DFT results

compound	system	functional	remark	stable charge state with the Fermi level at the VBM of monolayer WSe₂ [e]	energetically most favourable defect charge with the Fermi level at the CB edge of a single WSe₂ layer [e]
interstitial H near the interface of h-BN on monolayer WSe2	0.5 Å into the monolayer WSe2 from interface 2, bonded to 1 N at charge +1, bonded to 1 B at charge -1	TASK	one site in one model; shallow levels aren't counted; includes a wider rearrangement of the stack	1	-1